formula, space group, case, functional, site spin magnetisation (Voronoi-cell integration) [electrons]
monoclinic HfO₂, P2₁/c, "scandium dopant on a hafnium site next to a tungsten dopant on a hafnium site, charge +2, spin 1/2, about C1 symmetry, nucleus: Hf with 7 O at 2.04 to 2.25 Å, 2.25 Å from the atom with the most spin", r2SCAN on HSE06 geometries, -0.012